Compound & System & Method & Remark & Lu 4d core-level shift with respect to Lu_Hf in the -1 charge state [eV] \\
\hline
monoclinic HfO$_{2}$ & defect pair of a Lu substitutional on Hf and an interstitial F atom, charge -2, atom: Lu with 7 O at 2.17 to 2.41 Å and 1 F at 2.44 Å, part of the defect & HSE06 ΔSCF on r²SCAN geometries & such values missed their lab check, which had only other elements & 0.11 \\